Relaxed structures from a DFT study of SiH3 adsorbed on Si-terminated tetragonal WSi2(112) precovered with 12.9 O per nm²

They can include metastable forms and reference structures, such as a clean host or a free molecule. Learned potentials proposed many of the starting structures, and made any amorphous part.

A slab (H3O16Si61W24), relaxed in rev-vdW-DF2 with the first 48 atoms held:
104
Lattice="12.8777 0 0 -3.2607 9.6582 0 0 0 25" pbc="T T F"
Si 3.079 3.092 6
Si 9.518 3.092 6
Si -0.154 6.311 6
Si 6.285 6.311 6
Si 3.051 9.531 6
Si 9.49 9.531 6
Si 5.51 2.3 6.67
Si 11.949 2.3 6.67
Si 2.276 5.519 6.67
Si 8.715 5.519 6.67
Si -0.957 8.739 6.67
Si 5.482 8.739 6.67
W 1.479 1.485 7.322
W 7.918 1.485 7.322
W 4.685 4.705 7.322
W 11.124 4.705 7.322
W 1.451 7.924 7.322
W 7.89 7.924 7.322
Si 3.887 0.671 7.973
Si 10.326 0.671 7.973
Si 0.654 3.89 7.973
Si 7.093 3.89 7.973
Si 3.86 7.109 7.973
Si 10.299 7.109 7.973
Si 3.085 3.098 8.643
Si 9.524 3.098 8.643
Si -0.148 6.317 8.643
Si 6.29 6.317 8.643
Si 3.057 9.537 8.643
Si 9.496 9.537 8.643
W 5.493 2.283 9.294
W 11.932 2.283 9.294
W 2.26 5.503 9.294
W 8.699 5.503 9.294
W -0.973 8.722 9.294
W 5.465 8.722 9.294
Si 1.462 1.468 9.946
Si 7.901 1.468 9.946
Si 4.668 4.688 9.946
Si 11.107 4.688 9.946
Si 1.435 7.907 9.946
Si 7.874 7.907 9.946
Si 3.893 0.676 10.616
Si 10.332 0.676 10.616
Si 0.66 3.896 10.616
Si 7.099 3.896 10.616
Si 3.866 7.115 10.616
Si 10.304 7.115 10.616
W 9.524 3.084 11.182
W -0.16 6.327 11.188
W 6.275 6.326 11.223
W 3.064 9.53 11.183
W 9.5 9.536 11.211
W 3.107 3.122 11.253
Si 5.535 2.293 12.015
Si 8.703 5.567 12.022
Si 11.852 2.218 12.064
Si 2.149 5.486 12.054
Si -0.975 8.826 12.067
Si 5.374 8.663 12.161
Si 8.07 1.475 12.547
Si 4.909 4.629 12.494
Si 11.178 4.756 12.534
Si 1.578 7.952 12.544
Si 8.032 7.957 12.602
Si 1.654 1.596 12.67
W 7.248 3.839 13.131
W 10.408 7.121 13.137
W 10.319 0.551 13.232
W 4.047 0.674 13.184
W 0.521 3.876 13.177
W 3.789 6.935 13.261
O 6.052 0.625 14.456
O 9.15 3.865 14.467
O -0.51 7.082 14.557
Si -0.701 2.267 14.675
Si 6.895 5.648 14.719
O 12.377 0.571 14.784
O 3.2 5.84 14.762
O 5.864 6.933 14.803
Si 9.665 5.465 14.92
Si -2.76 8.872 14.887
Si 6.678 2.174 14.983
Si 9.5 2.246 14.965
Si 0.093 8.656 14.97
Si 3.006 8.688 14.987
Si 3.909 2.314 15.105
Si 2.03 4.653 15.055
Si -0.38 5.444 15.07
Si 5.987 8.649 15.19
O 8.216 5.934 15.685
O -1.361 9.188 15.739
O 10.943 2.488 15.801
O 2.921 3.425 15.766
O 1.544 8.417 15.815
O 8.088 1.98 15.861
O 5.335 2.544 15.919
O 11.016 5.288 15.873
O 4.427 8.793 15.855
O 0.916 5.332 16.123
H 8.94 8.382 16.416
Si 7.53 8.631 17.027
H 10.922 0.293 17.706
H 7.354 7.525 18.012

A slab (H3O16Si61W24), relaxed in rev-vdW-DF2 with the first 48 atoms held:
104
Lattice="12.8777 0 0 -3.2607 9.6582 0 0 0 25" pbc="T T F"
Si 3.079 3.092 6
Si 9.518 3.092 6
Si -0.154 6.311 6
Si 6.285 6.311 6
Si 3.051 9.531 6
Si 9.49 9.531 6
Si 5.51 2.3 6.67
Si 11.949 2.3 6.67
Si 2.276 5.519 6.67
Si 8.715 5.519 6.67
Si -0.957 8.739 6.67
Si 5.482 8.739 6.67
W 1.479 1.485 7.322
W 7.918 1.485 7.322
W 4.685 4.705 7.322
W 11.124 4.705 7.322
W 1.451 7.924 7.322
W 7.89 7.924 7.322
Si 3.887 0.671 7.973
Si 10.326 0.671 7.973
Si 0.654 3.89 7.973
Si 7.093 3.89 7.973
Si 3.86 7.109 7.973
Si 10.299 7.109 7.973
Si 3.085 3.098 8.643
Si 9.524 3.098 8.643
Si -0.148 6.317 8.643
Si 6.29 6.317 8.643
Si 3.057 9.537 8.643
Si 9.496 9.537 8.643
W 5.493 2.283 9.294
W 11.932 2.283 9.294
W 2.26 5.503 9.294
W 8.699 5.503 9.294
W -0.973 8.722 9.294
W 5.465 8.722 9.294
Si 1.462 1.468 9.946
Si 7.901 1.468 9.946
Si 4.668 4.688 9.946
Si 11.107 4.688 9.946
Si 1.435 7.907 9.946
Si 7.874 7.907 9.946
Si 3.893 0.676 10.616
Si 10.332 0.676 10.616
Si 0.66 3.896 10.616
Si 7.099 3.896 10.616
Si 3.866 7.115 10.616
Si 10.304 7.115 10.616
W 9.522 3.083 11.183
W -0.157 6.331 11.184
W 6.28 6.327 11.223
W 3.07 9.525 11.185
W 9.495 9.534 11.208
W 3.103 3.126 11.25
Si 11.85 2.231 12.049
Si 5.532 2.3 12.015
Si 2.146 5.487 12.034
Si 8.71 5.571 12.031
Si 5.383 8.661 12.121
Si -0.984 8.838 12.057
Si 8.066 1.482 12.544
Si 4.905 4.644 12.494
Si 11.173 4.77 12.538
Si 1.567 7.957 12.553
Si 8.053 7.951 12.618
Si 1.655 1.596 12.688
W 7.247 3.848 13.135
W 10.409 7.128 13.138
W 10.33 0.551 13.24
W 4.041 0.682 13.176
W 0.517 3.871 13.175
W 3.788 6.957 13.274
O 6.017 0.635 14.447
O 9.162 3.859 14.469
O -0.52 7.082 14.523
O 12.338 0.566 14.65
Si -0.688 2.244 14.692
O 3.185 5.841 14.74
Si 6.922 5.647 14.753
Si 5.695 8.617 14.773
Si 9.678 5.465 14.922
O 5.88 6.921 14.905
Si 6.672 2.181 14.982
Si 9.514 2.245 14.986
Si 0.034 8.67 14.963
Si 2.922 8.697 14.98
Si 3.9 2.312 15.11
Si 2.02 4.648 15.051
Si -0.38 5.454 15.06
Si -2.917 8.757 15.154
O 8.24 5.921 15.713
O -1.361 9.172 15.746
O 10.955 2.484 15.818
O 2.921 3.434 15.766
O 1.488 8.431 15.82
O 4.379 8.811 15.809
O 8.084 1.974 15.851
O 5.329 2.548 15.918
O 11.028 5.291 15.874
O 0.917 5.346 16.112
H 7.24 8.505 16.815
Si 8.712 8.547 17.157
H 12.19 0.165 17.908
H 9.043 7.381 18.02

A slab (H3O16Si61W24), relaxed in rev-vdW-DF2 with the first 48 atoms held:
104
Lattice="12.8777 0 0 -3.2607 9.6582 0 0 0 25" pbc="T T F"
Si 3.079 3.092 6
Si 9.518 3.092 6
Si -0.154 6.311 6
Si 6.285 6.311 6
Si 3.051 9.531 6
Si 9.49 9.531 6
Si 5.51 2.3 6.67
Si 11.949 2.3 6.67
Si 2.276 5.519 6.67
Si 8.715 5.519 6.67
Si -0.957 8.739 6.67
Si 5.482 8.739 6.67
W 1.479 1.485 7.322
W 7.918 1.485 7.322
W 4.685 4.705 7.322
W 11.124 4.705 7.322
W 1.451 7.924 7.322
W 7.89 7.924 7.322
Si 3.887 0.671 7.973
Si 10.326 0.671 7.973
Si 0.654 3.89 7.973
Si 7.093 3.89 7.973
Si 3.86 7.109 7.973
Si 10.299 7.109 7.973
Si 3.085 3.098 8.643
Si 9.524 3.098 8.643
Si -0.148 6.317 8.643
Si 6.29 6.317 8.643
Si 3.057 9.537 8.643
Si 9.496 9.537 8.643
W 5.493 2.283 9.294
W 11.932 2.283 9.294
W 2.26 5.503 9.294
W 8.699 5.503 9.294
W -0.973 8.722 9.294
W 5.465 8.722 9.294
Si 1.462 1.468 9.946
Si 7.901 1.468 9.946
Si 4.668 4.688 9.946
Si 11.107 4.688 9.946
Si 1.435 7.907 9.946
Si 7.874 7.907 9.946
Si 3.893 0.676 10.616
Si 10.332 0.676 10.616
Si 0.66 3.896 10.616
Si 7.099 3.896 10.616
Si 3.866 7.115 10.616
Si 10.304 7.115 10.616
W 9.524 3.084 11.183
W -0.16 6.326 11.188
W 6.274 6.327 11.223
W 3.064 9.53 11.182
W 9.501 9.535 11.214
W 3.107 3.121 11.252
Si 5.536 2.296 12.012
Si 8.7 5.568 12.022
Si 11.851 2.216 12.067
Si 2.149 5.483 12.057
Si -0.968 8.821 12.061
Si 5.373 8.665 12.166
Si 8.07 1.478 12.55
Si 4.907 4.63 12.495
Si 11.178 4.752 12.535
Si 1.581 7.95 12.543
Si 8.026 7.96 12.601
Si 1.651 1.594 12.664
W 7.245 3.843 13.132
W 10.409 7.121 13.134
W 10.317 0.554 13.234
W 4.05 0.675 13.178
W 0.519 3.874 13.18
W 3.788 6.935 13.26
O 6.041 0.628 14.448
O 9.145 3.868 14.472
O -0.515 7.083 14.558
Si -0.716 2.263 14.68
Si 6.89 5.658 14.724
O 12.359 0.558 14.813
O 3.196 5.844 14.763
O 5.853 6.938 14.804
Si -2.712 8.921 14.798
Si 9.66 5.47 14.925
Si 6.672 2.175 14.981
Si 9.493 2.247 14.971
Si 0.1 8.655 14.959
Si 2.992 8.69 14.98
Si 3.904 2.314 15.102
Si 2.027 4.657 15.057
Si -0.384 5.444 15.072
Si 5.972 8.653 15.223
O 8.213 5.947 15.683
O -1.353 9.216 15.709
O 10.933 2.487 15.81
O 2.916 3.426 15.763
O 1.537 8.417 15.815
O 8.079 1.977 15.861
O 5.329 2.544 15.917
O 11.013 5.29 15.873
O 4.397 8.792 15.855
O 0.913 5.335 16.124
H 8.79 8.462 16.787
Si 7.342 8.654 17.172
H 10.498 0.302 17.884
H 6.966 7.521 18.067

A slab (H3O16Si61W24), relaxed in rev-vdW-DF2 with the first 48 atoms held:
104
Lattice="12.8777 0 0 -3.2607 9.6582 0 0 0 25" pbc="T T F"
Si 3.079 3.092 6
Si 9.518 3.092 6
Si -0.154 6.311 6
Si 6.285 6.311 6
Si 3.051 9.531 6
Si 9.49 9.531 6
Si 5.51 2.3 6.67
Si 11.949 2.3 6.67
Si 2.276 5.519 6.67
Si 8.715 5.519 6.67
Si -0.957 8.739 6.67
Si 5.482 8.739 6.67
W 1.479 1.485 7.322
W 7.918 1.485 7.322
W 4.685 4.705 7.322
W 11.124 4.705 7.322
W 1.451 7.924 7.322
W 7.89 7.924 7.322
Si 3.887 0.671 7.973
Si 10.326 0.671 7.973
Si 0.654 3.89 7.973
Si 7.093 3.89 7.973
Si 3.86 7.109 7.973
Si 10.299 7.109 7.973
Si 3.085 3.098 8.643
Si 9.524 3.098 8.643
Si -0.148 6.317 8.643
Si 6.29 6.317 8.643
Si 3.057 9.537 8.643
Si 9.496 9.537 8.643
W 5.493 2.283 9.294
W 11.932 2.283 9.294
W 2.26 5.503 9.294
W 8.699 5.503 9.294
W -0.973 8.722 9.294
W 5.465 8.722 9.294
Si 1.462 1.468 9.946
Si 7.901 1.468 9.946
Si 4.668 4.688 9.946
Si 11.107 4.688 9.946
Si 1.435 7.907 9.946
Si 7.874 7.907 9.946
Si 3.893 0.676 10.616
Si 10.332 0.676 10.616
Si 0.66 3.896 10.616
Si 7.099 3.896 10.616
Si 3.866 7.115 10.616
Si 10.304 7.115 10.616
W 3.08 3.092 11.225
W 9.512 3.083 11.186
W -0.142 6.318 11.219
W 6.277 6.316 11.195
W 3.059 9.525 11.201
W 9.494 9.538 11.223
Si 11.851 2.236 12.047
Si 5.489 2.326 11.994
Si 8.679 5.555 12.013
Si -0.979 8.801 12.048
Si 2.228 5.437 12.13
Si 5.422 8.674 12.062
Si 8.031 1.482 12.537
Si 4.801 4.698 12.522
Si 11.164 4.754 12.539
Si 1.576 1.595 12.628
Si 1.612 7.956 12.564
Si 7.99 7.964 12.568
W 7.196 3.85 13.127
W 10.362 7.12 13.128
W 10.295 0.584 13.216
W 3.976 0.703 13.183
W 0.5 3.901 13.214
W 3.943 6.972 13.282
O 5.844 0.73 14.493
O 9.064 3.863 14.493
O -0.655 7.116 14.564
Si 12.045 2.281 14.685
Si 6.891 5.644 14.694
O 5.851 6.917 14.679
Si -2.883 8.958 14.674
O 12.139 0.538 14.791
Si 2.471 8.764 14.771
Si 9.612 5.468 14.923
O 3.173 5.989 14.892
Si -0.155 8.722 14.948
Si 9.403 2.239 14.967
Si 6.566 2.254 14.979
Si 5.817 8.667 14.99
Si 3.792 2.403 15.079
Si 2.009 4.832 15.085
Si -0.448 5.471 15.087
O 4.066 8.453 15.064
O 2.79 3.497 15.74
O 8.173 5.968 15.689
O -1.59 9.275 15.676
O 7.969 1.921 15.835
O 10.822 2.488 15.836
O 5.218 2.657 15.898
O 10.952 5.285 15.884
O 1.265 8.465 15.869
O 0.839 5.43 16.145
Si 6.543 8.738 17.256
H 8.038 8.725 17.261
H 9.319 0.318 17.926
H 6.035 7.517 17.951
